Simulation summary

WMoS2Se2 in P-6m2; rev-vdW-DF2 (remark: doubtful); hole mass (harmonic mean over directions): 0.660 m_e
cobalt diselenide in Pa-3, on the lattice of CoTe2; DFT (PBEsol); mean distance to the nearest neighbour: 2.562 Å; mean distance from the Se site to its 3 nearest neighbours: 2.580 Å
In4GaAlP6 in Pm, +1.5% uniaxial strain along [100]; DFT (PBE); energy relative to the unstrained cell: 1.604 meV/atom; uniaxial stress, positive in tension: 1.425 GPa
CeCu2SiGe in I4mm, -0.8% biaxial strain in the (100) plane; PET-OMat-S (machine-learned potential); energy relative to the unstrained cell: 1.443 meV/atom; mean in-plane stress, positive in tension: -1.727 GPa
CuGaSTe in Amm2; optB86b-vdW (remark: doubtful: it includes the strain energy of another functional's geometry); energy relative to the I212121 order: 56.69 meV/atom
ordered Sn0.25Si0.75O2 in C2/m; DFT (PBEsol); static permittivity: 13.3
Sr2GaNbO6 in P4/mmm; SevenNet-l3i5 (machine-learned potential); shear modulus (Hill average): 86.07 GPa; Young's modulus (Hill average): 217.5 GPa; elastic constant C11: 307.7 GPa; elastic constant C12: 92.21 GPa; elastic constant C13: 92.62 GPa; elastic constant C33: 223.0 GPa
NiRu in P4/mmm, on the lattice of NiFe; PET-OMat-S (machine-learned potential); bulk modulus: 405 GPa
LuPb2AsO6 in P4/mmm, at 5 GPa; DFT (r2SCAN); lattice constant a: 4.113 Å; lattice constant c: 7.736 Å; density: 9.646 g/cm³; mean distance to the nearest neighbour: 2.096 Å; shortest distance from O to its first shell of neighbours: 1.698 Å; longest distance from O to its first shell of neighbours: 2.057 Å
ordered Ge0.7Si0.3 in R3m; DFT (PBE); elastic constant C13: 27.22 GPa; elastic constant C33: 151.5 GPa; elastic constant C44: 46.26 GPa
GeTe in P63/mmc; DFT (r2SCAN) (remark: doubtful: it includes the strain energy of another functional's geometry); energy of formation: 0.06 eV per atom [experiment: GeTe (R3m): formation enthalpy -7.8 kcal/mol (298 K)]
Re2STe3 in P3m1; rev-vdW-DF2; energy of formation: 0.10 eV per atom
Pb4HgSeTe4 in R3m; revTPSS; hole mass (harmonic mean over directions): 0.761 m_e
SnZnS2, sheet, on the lattice of SnZnSe2; PBE0@PBE (remark: doubtful); electron affinity: 4.24 eV
Hf4NbC5 in R-3m; PW91 (remark: doubtful: it includes the strain energy of another functional's geometry); energy of formation: -0.95 eV per atom
Hg3Pb2SiCl18, nanosheet; HSE06@PBE; calculated smallest direct gap: 2.511 eV